Q: What does r2SCAN give for an In atom (neighbours O at 2.06, 2.13, 2.17, 2.18, 2.28 and 2.42 Å; nearest metal In at 3.28 Å; 4.45 Å from the defect) at an O vacancy (charge +1; the missing O was bonded to 2 In and 2 Zn; nearest metals In at 1.8 Å, In at 2.1 Å, Zn at 2.2 Å, Zn at 2.3 Å and Ga at 3.4 Å) in low-density a-InGaZnO4 model with ρ = 5.24 g·cm⁻³ (remark: a learned potential made the glass; this form is never the stable one in HSE06)?
A: The s contribution to the local spin moment in the PAW sphere is 0.002 electrons, the atomic p spin population (PAW sphere) is 0.002 electrons and the d-projected spin population within the atomic PAW sphere is 0.001 electrons.